Calculated properties

* SiH3 adsorbed on a Ru(0001) slab already carrying 3.1 Me-amd per nm², 1.59 nm² cell, Me-amd: N,N'-dimethylacetamidinate: optB88-vdW//rev-vdW-DF2 (remark: the same calculation in rev-vdW-DF2 missed its lab check on clean surfaces; the clean surface's cell may differ in width) adsorption energy penalty vs. the clean surface (positive = weaker binding) 0.58 eV
* HCOO adsorbed on Mo(321) with a precoverage of 3.0 (CH3)3CN nm⁻², surface cell area 1.67 nm²: RPBE//rev-vdW-DF2 (remark: the same calculation in rev-vdW-DF2 missed its lab check on clean surfaces; the layer rearranges into a higher form than its reference, and a lower one may exist; the layer has a lower arrangement that the search missed; the search may have missed a lower arrangement of the layer; the clean surface's cell may differ in width) adsorption energy penalty vs. the clean surface (positive = weaker binding) 0.77 eV
* SiCl4 adsorbed on Si-terminated PtSi(011) (axes b < a < c) precovered with 10.1 Pt per nm², 1.58 nm² cell: RPBE//rev-vdW-DF2 (remark: the same calculation in rev-vdW-DF2 missed its lab check on clean surfaces; it binds differently on the clean surface) adsorption energy penalty vs. the clean surface (positive = weaker binding) 0.19 eV
* Ir(CH2CHCH2)3 adsorbed on Ir(111) with a precoverage of 3.7 NH nm⁻², surface cell area 1.61 nm²: optB88-vdW//rev-vdW-DF2 (remark: the same calculation in rev-vdW-DF2 missed its lab check on clean surfaces; the layer rearranges into a lower form than its reference; the search may have missed a lower arrangement of the layer; it binds differently on the clean surface) adsorption energy penalty vs. the clean surface (positive = weaker binding) 0.59 eV
* TaCl5(ads) on TaSi2(10-12) (Si-term., 3.9 N(CH3)2/nm² preadsorbed), surface cell area 1.53 nm²: optB88-vdW//rev-vdW-DF2 (remark: the same calculation in rev-vdW-DF2 missed its lab check on clean surfaces; it binds differently on the clean surface) adsorption energy penalty vs. the clean surface (positive = weaker binding) 0.77 eV
* SiH2I* on Co/Si-terminated CoSi(100) bearing 1.3 pre-adsorbed N,N′-diisopropylacetamidinate (iPr-amd) ligands per nm², 1.56 nm² cell, iPr-amd: N,N'-diisopropylacetamidinate: optB88-vdW//rev-vdW-DF2 (remark: the same calculation in rev-vdW-DF2 missed its lab check on clean surfaces; the clean surface's cell may differ in width) adsorption energy penalty vs. the clean surface (positive = weaker binding) -0.15 eV
* CH3OH adsorbed on Rh(111) precovered with 2.5 Me-amd per nm², 1.57 nm² cell, Me-amd: N,N'-dimethylacetamidinate: r2SCAN+rVV10//rev-vdW-DF2 (remark: the same calculation in rev-vdW-DF2 missed its lab check on clean surfaces; the slab's lower magnetic state isn't used; the clean surface's cell may differ in width; it binds differently on the clean surface) adsorption energy penalty vs. the clean surface (positive = weaker binding) 0.01 eV
* SiH3N(CH3)2 adsorbed on Cl-precovered (9.1 nm⁻²) Si-terminated NbSi2(10-12), surface cell area 1.53 nm²: RPBE//rev-vdW-DF2 (remark: the same calculation in rev-vdW-DF2 missed its lab check on clean surfaces; the surface itself rearranges; an adsorbed state may be short-lived; it may split as it lands; the layer has a lower arrangement that the search missed; the search may have missed a lower arrangement of the layer; may include a further rebuilding of the surface; it binds differently on the clean surface) adsorption energy penalty vs. the clean surface (positive = weaker binding) 0.85 eV
* SiH3SiHSiH3(ads) on CoSi2(111) (Si-term., 1.8 PF3/nm² preadsorbed), surface cell area 1.12 nm²: RPBE//rev-vdW-DF2 (remark: the same calculation in rev-vdW-DF2 missed its lab check on clean surfaces; an adsorbed state may be short-lived; a bond is so stretched that an adsorbate may be little more than its pieces) adsorption energy penalty vs. the clean surface (positive = weaker binding) 0.52 eV